Simulation summary

transition-state theory on rev-vdW-DF2//r2SCAN+rVV10 run on amorphous Ta2O5 with 4.7 OH/nm², reaction AcOH* → AcOH at a full inhibitor layer of acetic acid (bound by AcOH + OH* → C2H3O2* + H2O; 3.9 per nm²), lateral cell area: 1.27 nm² (remark: r2SCAN+rVV10 missed its lab check on layers' densities and losses; an unconfirmed saddle; one patch of a glass that a learned potential made; the saddle may be that of another motion; the slab has a lower form; with estimated vibrations) finished: Arrhenius parameter E_a for the forward rate constant at 250 °C = 0.94 eV, log10 of the forward reaction rate constant in s⁻¹, T = 250 °C = 4.4, log10 k_r (reverse reaction, k_r in s⁻¹) at 250 °C = 5.8